LAK on r²SCAN geometries run on low-density amorphous InGaZnO₄ (5.24 g/cm³), O atom (bonded to 1 In and 2 Ga; 3.58 Å from the defect) at interstitial H (charge +1; as a hydroxyl; nearest metals In at 2.6 Å, Zn at 2.6 Å, Ga at 2.7 Å, In at 2.8 Å and Zn at 2.8 Å) (remark: such values missed their lab check; a learned potential made the glass) finished: C_Q(¹⁷O) = 4.11 MHz